DFT results

C2H8ClNOGe in #2
functional: r2SCAN meta-GGA
calculated Eg: 4.27 eV

Zr3Si5C8 in #156
functional: r2SCAN meta-GGA
calculated Eg: 1.05 eV